With AM05, we obtain for Cd3STe2 (#44) (-1% biaxial strain in the (001) plane) a calculated band gap of 0.6 eV. Calculations on Li4NI (#166) with PBEsol yield a me* of 0.37 m_e. With PBE0, we obtain for Sr2GaTaO6 (I4/m) a calculated band gap of 6.5 eV. With PBEsol, we obtain for TiPtNiZn (I-4m2) (remark: doubtful) an electron-phonon resistivity at 300 K of 51 uOhm cm.